Calculated properties

With optB88-vdW on rev-vdW-DF2 geometries, we obtain for an ordered monolayer of the silanetriol C4H12O3Si (O-H* + R-Si(OH)3 → O-Si(OH)2R* + H2O, R = butyl) on 4H-SiC(0001), with one OH on each top Si atom (4.07 × 10¹⁴ molecules/cm², 1 per cell) (remark: this kind of calculation missed its lab check; on the hexagonally stacked one of this polytype's two terraces; such changes were mostly too negative; the silanes aren't cross-linked; the uncoated slab has two close forms, which differ in work function) a surface-dipole contribution to the work function change on coating (vacuum-level step, no band bending) of 0.82 eV. Calculations on an O atom (bonded to 3 Ga; 3.12 Å from the defect) at an O vacancy holding two H (charge 0; as two H on metals; the missing O was bonded to 1 In, 1 Ga and 1 Zn; nearest metals Zn at 2.1 Å, Ga at 2.2 Å, In at 2.6 Å, Ga at 2.8 Å and Zn at 3.1 Å) in amorphous indium gallium zinc oxide with an atomic ratio of In:Ga:Zn = 1:4:1 with DFT-r2SCAN (remark: not checked against measurements; a learned potential made the glass; with the core hole its sign may differ) yield an O 1s binding energy shift in the initial-state approximation, relative to the O mean in the pristine film of 0.40 eV and a ΔEB(O 1s, initial state) with respect to the same site in the defect-free cell of 0.33 eV. With ωB97M-V/SMD//B3LYP-D4, we obtain for the second intermediate species formed as HF splits the aluminum–arsenic bond of Al(OH)2(H2O)-AsH2 (a cluster mimicking AlAs) in aqueous solution (3 further explicit waters, etchant at 1 mol/L, a path on which the metal first binds the new group; at this point: with the bond whole and a new group other than water on the metal) a Wiberg bond order (WBO) of the aluminum–arsenic bond to the leaving group of 0.47, a net atomic charge of the aluminum centre from intrinsic atomic orbitals of 1.42 e, a leaving-arsenic IAO charge of 0.28 e and a Wiberg bond index (WBI) for the new Al-F bond of 0.48. With PBE0-D3(BJ)/SMD//B3LYP-D4, we obtain for the aqueous oxidation of the In-Sb bond of InCl2(H2O)-SbH2 (a cluster model of InSb) by Br2 (3 further explicit waters, etchant at 1 mol/L, multistep oxidation) (remark: this method missed its lab check; the change with temperature is unreliable; rough, as its top isn't a saddle; the metal has fewer neighbors than in many solids, so may react far more easily than its film; the metal may hold too few waters; ωB97M-V's barriers on metals are below measured ones) a log10 of the Eyring rate constant per bond (s⁻¹) at 80 °C and 1 M etchant of 8.8. Calculations on CO2 adsorbed on CO-precovered Ir(111) with 3.9 CO per nm² (simulation cell of 1.03 nm² in the surface plane) with RPBE//rev-vdW-DF2 (remark: the same calculation in rev-vdW-DF2 missed its lab check on clean surfaces) yield a binding energy to the surface (negative if bound) of 0.15 eV and an adsorption energy difference from the bare surface (positive if weaker) of 0.05 eV. Calculations on Zn/Nb-substituted SrZrO3 in the perovskite structure (1 Zr-site Zn and 2 Zr-site Nb per 8 f.u.) (lowest-energy arrangement found, stress-free, space group P-1, pseudocubic axes with a ≤ b ≤ c, single domain at 0 K, clamped strain) with DFT-PBEsol (remark: the same calculation in r2SCAN+rVV10 missed its lab check) yield a mean static relative permittivity of 49.9, a static κ along the a axis of 47.7, a static dielectric constant along b of 51.8 and a c-axis static dielectric constant of 50.1. Calculations on monoclinic (P21/c) Hf0.5Zr0.5O2 with La on 6.25% of the cation sites, Gd on 6.25% of the cation sites and compensating vacancies on 3.12% of the O sites (stress-free, one quasi-random Hf14Zr14La2Gd2O62 cell) with r2SCAN+rVV10 yield an effective CN of La of 6.4, an average length of bonds to La of 2.402 angstrom, an effective CN of Hf of 6.5, an average length of bonds to Hf of 2.124 angstrom, an effective CN of Zr of 6.4 and an average length of bonds to Zr of 2.136 angstrom. Calculations on the reaction Si3H8* → SiH3SiH2SiH2* + H* on Si-terminated NbSi2(10-12) precovered with 16.3 F per nm² (1.53 nm² cell) with r2SCAN+rVV10//rev-vdW-DF2 (remark: the same calculation in rev-vdW-DF2 missed its lab check on clean surfaces' barriers; the surface itself rearranges; the layer rearranges into a lower form than its reference; it may split as it lands; the layer has a lower arrangement that the search missed; the barrier may be far too high, as the path may not begin at the reactant's lowest pose; counts from the reactant's rearranged layer; the top may be too high, as its layer is in a higher form than the reactant's; may include a further rebuilding of the surface) yield an intrinsic activation energy of the surface step, from the adsorbed reactant of 1.98 eV. With B3LYP-D4/C-PCM, we obtain for the aqueous-phase TS2 for Ti-O bond dissociation of the Ti silicate cluster Ti(OSiH3)2(OH)-OSiH3 by HF (3 further explicit waters, etchant at 1 mol/L, a path on which the metal first binds the new group; at this point: H transfer) a Ti-O bond distance (bond to the leaving group) of 2.067 angstrom and an imag. freq. (abs. value) of 606 1/cm. With LC-ωPBE-D3(BJ)/SMD//B3LYP-D4 with no outer waters, we obtain for the aqueous 1:1 reaction of [V(H2O)6]³⁺ with the HPO4²⁻ anion yielding [V(H2PO4)(OH)(H2O)4]⁺ plus H2O (ligand, in any protonation state: phosphate) (remark: the same calculation in ωB97M-V/SMD missed its lab check; the method's mean absolute error on like measurements is 10.4 log units) a log10 K_assoc at T = 25 °C of 26.1. With HSE06-D3//r2SCAN+rVV10, we obtain for HBr on the clean zb-ZnS(110) surface (0.82 intact molecules per nm²) (remark: the same calculation in r2SCAN+rVV10 missed its lab check; at best metastable, as a reacted form is lower in r2SCAN+rVV10) a ΔE_ads (negative means binding) of -0.47 eV. With harmonic transition-state theory on rev-vdW-DF2, we obtain for the reaction Cu(hfac)(cod)* + O* → Cu(cyclo[CH2CH2CHCHCH2CHCHCH])(hfac)* + OH* on Cu(111) (cod: 1,5-cyclooctadiene, hfac: hexafluoroacetylacetonate) (remark: this method missed its lab check on barriers; a lower minimum lies just before the saddle) a log₁₀(k1/s⁻¹), forward step, per site with θ = 1 for each adsorbed reactant, T = 200 °C of 8.3, a log₁₀(k1/s⁻¹), forward step, per site with θ = 1 for each adsorbed reactant, T = 300 °C of 9.1 and a log₁₀(k1/s⁻¹), forward step, per site with θ = 1 for each adsorbed reactant, T = 400 °C of 9.7. Calculations on an H atom (of a hydroxyl; nearest O at 0.971 and 2.05 Å; its O has Ga at 1.91 Å (which has 5 O), Ga at 1.91 Å (6 O)) at interstitial H (charge +1; as a hydroxyl; nearest metals Ga at 2.3 Å, Ga at 2.4 Å, Ga at 2.7 Å, Ga at 2.9 Å and Ga at 3.1 Å) in amorphous Ga-Zn-O with Ga:Zn = 5:1 with DFT-r2SCAN (remark: such values missed their lab check, which had only other elements; a learned potential made the glass) yield a ²H quadrupolar coupling constant (C_Q) of 0.272 MHz and a quadrupolar asymmetry parameter ηQ of 0.10. With DFT-r2SCAN, we obtain for an O atom (bonded to 3 In and 1 Zn; 2.50 Å from the defect) at an O vacancy (charge 0; the missing O was bonded to 2 In and 2 Zn; nearest metals Zn at 1.6 Å, Zn at 1.8 Å, In at 1.8 Å, In at 2.5 Å and Zn at 3.7 Å) in amorphous In-Ga-Zn oxide (In:Ga:Zn = 3:1:1) (remark: not checked against measurements; a learned potential made the glass; with the core hole its sign may differ) an O 1s binding energy shift in the initial-state approximation, relative to the O mean in the pristine film of 0.22 eV and a ΔEB(O 1s, initial state) with respect to the same site in the defect-free cell of 0.43 eV. With transition-state theory on HSE06-D3(BJ)//r2SCAN+rVV10 with a ωB97M-V cluster correction, we obtain for the reaction SbH3(g) → SbH2* + H* (dissociative adsorption; SbH2 goes to the Sn atom and H to the Ge atom) at the two atoms of one dimer (bare Ge and bare Sn) on otherwise H-covered Ge(001) with a (2×1) reconstruction (2.56 nm² slab cell) (remark: r2SCAN+rVV10 missed its lab check on barriers; one fragment hasn't reached its own site) a log10 of the reaction rate per free site in s⁻¹ from the gas at 1 Torr and 300 °C of 3.8, a log10 of the reaction rate per free site in s⁻¹ from the gas at 1 Torr and 400 °C of 3.6, a log10 of the reaction rate per free site in s⁻¹ from the gas at 1 Torr and 500 °C of 3.5, a base-10 logarithm of the rate constant (s⁻¹) at 300 °C, with the adsorbed state as the initial state of 6.8, a base-10 logarithm of the rate constant (s⁻¹) at 400 °C, with the adsorbed state as the initial state of 7.6 and a base-10 logarithm of the rate constant (s⁻¹) at 500 °C, with the adsorbed state as the initial state of 8.2. Calculations on adsorbed AlH(CH3)2I → adsorbed AlH(CH3)2 + adsorbed I on θ-CuAl2(101) with Al/Cu termination with harmonic transition-state theory on RPBE//rev-vdW-DF2 (remark: a bond is so stretched that an adsorbate may be little more than its pieces; the barrier may be far too high, as the path may not begin at the reactant's lowest pose) yield a log10 kf(200 °C) in s⁻¹ of 8.8, a log10 kf(300 °C) in s⁻¹ of 9.5 and a log10 kf(400 °C) in s⁻¹ of 9.9. With r2SCAN+rVV10, we obtain for an F atom (in C5HF4O2; bonded to C; one of 4 alike) of reacted hexafluoroacetylacetone (enol) (split into C5HF4O2 (on Ti), 2 × F (on Ti) and H (on Ti)) on bare Ti(0001) (coverage 0.84 per nm²) (remark: other products may be lower) a F–C bond length of 1.32 angstrom and a height z (z = 0 at the top heavy atom of the adsorbate-free surface) of 3.5 angstrom. With r2SCAN ΔSCF, we obtain for an O atom (neighbours Ga at 1.82 Å (which has 4 O), Zn at 1.93 Å (4 O), Zn at 1.97 Å (3 O); 3.02 Å from the defect) at interstitial H (charge -1; as H on metal; nearest metals Zn at 1.6 Å, Zn at 1.8 Å, Ga at 2.8 Å, Zn at 2.9 Å and Zn at 2.9 Å) in amorphous Ga-Zn oxide (Ga:Zn = 1:1) (remark: not checked against measurements; a learned potential made the glass; usually not the lowest form at this charge; without the cell's charged background, about 0.2 eV higher per unit of positive charge) an O 1s BE shift vs. mean O BE of the defect-free film of -0.61 eV. Calculations on gaseous RhH(PF3)3 (name: hydridotris(trifluorophosphine)rhodium) with binary-encounter-Bethe (BEB) theory on G0W0 levels//ωB97X-D3(BJ) (remark: not checked against measurements) yield a maximum total electron ionization cross section σ_max of 24.1 Å² and an electron energy at the ionization cross section maximum of 102 eV. With transition-state theory on r2SCAN+rVV10, we obtain for one H2 molecule in non-crystalline CaMgSi2O6 (at one cell's bottleneck, in a ring of 4 Ca, 1 Mg, 1 Si and 6 O atoms, centred 1.93 Å from the nearest atom of the undisturbed glass, closest contact H to O 2.01 Å) (remark: not checked against measurements; a learned potential made the glass; uncertain by an order of magnitude or more; a real film may be far more permeable) a base-10 logarithm of the gas permeability of that cell in mol/(m·s·Pa) at 25 °C in the dilute limit of -29.4, a base-10 logarithm of the gas permeability of that cell in mol/(m·s·Pa) at 200 °C in the dilute limit of -23.6, a base-10 logarithm of the gas permeability of that cell in mol/(m·s·Pa) at 400 °C in the dilute limit of -20.7 and a base-10 logarithm of the gas permeability of that cell in mol/(m·s·Pa) at 900 °C in the dilute limit of -17.6. Calculations on polar orthorhombic (Pca21) Hf0.5Zr0.5O2 with Sr on 6.25% of the cation sites and Nb on 12.5% of the cation sites (stress-free, one quasi-random Hf13Zr13Nb4Sr2O64 cell, lowest unconstrained path found for polarization reversal in 32 formula units) with r2SCAN+rVV10 (remark: not checked against measurements; its saddle is one of uniform reversal) yield a polarization switching barrier of 26.6 meV per formula unit. With r2SCAN on HSE06 geometries, we obtain for the complex formed by Mg on the Ti site and Al on the Ti site in rutile TiO2 (charge 0, spin 1/2, about C1 symmetry, nucleus: O with 1 O at 1.33 Å, 1 Al at 1.94 Å, 1 Mg at 2.29 Å and 1 Ti at 2.63 Å, 1.33 Å from the atom with the most spin) (remark: a lower, rearranged state exists; the sign means little, as η is near 1) an eQV_zz/h at the ¹⁷O nucleus of -15.2 MHz. Calculations on Be on the Si site in Ti5Si3 (P63/mcm) with optB86b-vdW on r2SCAN geometries (remark: not checked against measurements) yield a dissolution energy of Be with elemental bulk Be and Si as reference states of 1.97 eV. Calculations on those unreacted O-H bonds that were held in place (4 per cell) around the step OH* + CF3COOH → O2CCF3* + H2O on hydroxylated (-111) face of monoclinic-phase HfO2 with singly coordinated OH at 2.3 nm⁻² and bridging OH at 2.3 nm⁻² (lateral cell size 1.3 nm²) with finite-field PBEsol (remark: not checked against measurements; each bond is taken as a local mode) yield a total IR intensity of their stretching modes before the reaction step (electric field normal to the surface) of 104 km/mol. Calculations on Fe diffusion via vacancies in TaC (Fm-3m) (substitutional on the Ta site, paired with V_Ta) with optB86b-vdW on r2SCAN geometries (remark: not checked against measurements) yield a solute–vacancy binding energy (positive = attractive) of -0.06 eV. Calculations on the recoil ejection of AlCl from the surface of bare α-Al2O3(0001) treated so that O is replaced by 2 Cl (5.1 per nm²) (kick along the outward normal to the group fragment of 1 Al and 1 Cl as a whole with ligands that it shared with its neighbours, which has 2 Al-O, 2 Al-Cl and 1 Cl-Al bonds to the surface and whose Al lies 4.32 Å below the highest atom, 1.37 nm² cell at 0 K) with HSE06 on r2SCAN geometries (remark: not checked against measurements) yield a frozen-atom removal energy (to take neutral fragment of 1 Al and 1 Cl far away with every atom frozen) of 10.63 eV. With DFT-r2SCAN, we obtain for an O atom (bonded to 1 In and 3 Zn; 2.96 Å from the defect) at an O vacancy with one H 3.7 Å away (charge -1; as H on metal; the missing O was bonded to 2 In and 2 Zn; the metals nearest to the vacant site are Zn at 1.8 Å, In at 2.0 Å, Zn at 2.3 Å, In at 2.7 Å and In at 3.4 Å) in amorphous indium gallium zinc oxide with an atomic ratio of In:Ga:Zn = 5:1:6 (remark: such values missed their lab check; a learned potential made the glass; it may ionize in a larger cell; metals trap two of the electrons, and in HSE06 such forms are almost never as stable as charge +1; the sign means little, as η is near 1) a ¹⁷O quadrupolar coupling constant C_Q of -2.36 MHz and a quadrupolar asymmetry parameter ηQ of 0.94. With DFT-HSE06, we obtain for an O vacancy near the interface of SiO2 on the polar faces of Al0.25Ga0.75N (1.4 Å into the amorphous SiO2 from interface 2, the N face, (000-1), of Al0.25Ga0.75N against SiO2, at a site bonded to 2 Si) (remark: one site in one model) a total spin moment in charge state +2 of 0.00 μ_B and a closest Si–Si distance across the vacancy at charge +2 of 3.79 angstrom. Calculations on Cr on the Si site in NiSi2 (Fm-3m) (chemical potentials bounded by the elemental phases or spontaneous vacancy formation, competing compounds not considered) with RPBE on r2SCAN geometries (remark: not checked against measurements) yield a Cr impurity formation energy in the Ni-rich limit, referenced to bulk Cr of -0.11 eV and a Cr impurity formation energy in the Si-rich limit, referenced to bulk Cr of 0.36 eV. Calculations on an ordered monolayer of the phosphonic acid C10H6F17O3P (R-PO(OH)2 → RPO3H* + H*, R = 1H,1H,2H,2H-perfluorodecyl, H* on a surface anion) on bare tetragonal SrTiO3(001), TiO2-ended with optB88-vdW on rev-vdW-DF2 geometries (remark: not checked against measurements; a small difference, which magnifies errors) yield a ΔE per added molecule (1.65 → 2.20 molecules/nm², ΔE < 0 favorable) of -3.6 eV and a ΔE per added molecule (2.20 → 3.30 molecules/nm², ΔE < 0 favorable) of -4.7 eV. With r2SCAN+rVV10, we obtain for a bilayer of GaSe-type GaInS2 (S-Ga-In-S from the bottom) on GaSe-type GaInS2 (S-In-Ga-S from the bottom) in AbbA BaaB stacking (stacking listed bottom to top, anions in uppercase) (remark: not checked against measurements) an interlayer gap Δz between the interfacial atomic planes of 3.155 angstrom, an in-plane rigid-layer mode frequency of 15.4 1/cm and a rigid-layer LBM frequency of 28.9 1/cm. With DFT-HSE06, we obtain for the complex formed by a vacant Ga site and S on the P site in 3C-GaP (charge -1, spin 1/2, about Cs symmetry, nucleus: P with 3 Ga at 2.33 to 2.37 Å, with the most spin, mean of 2 alike) a spin density integrated over the atom's Voronoi cell of 0.334 electrons, a PAW-sphere s spin population of the atom of 0.025 electrons, a Np↑ − Np↓ in the atom's PAW sphere of 0.178 electrons and a Nd↑ − Nd↓ in the atom's PAW sphere of -0.001 electrons.